PtSe, 2D sheet by LDA → theoretical E_gap 0.00 eV
TiIrO4 in Cmmm, +5.4% shear strain between [010] and [100] by PW91 → theoretical E_gap 0.00 eV